## alpha-quartz germanium dioxide, H_i–N_O center, charge +1, spin 1/2, about C1 symmetry, nucleus: Ge with 3 O at 1.71 to 1.73 Å and 1 N at 1.91 Å, 1.91 Å from the atom with the most spin, mean of 2 alike
PBEsol on HSE06 geometries results
quadrupole coupling eQVzz/h of ⁷³Ge: -34.9 MHz
net spin on the atom (in its Voronoi cell): -0.006 electrons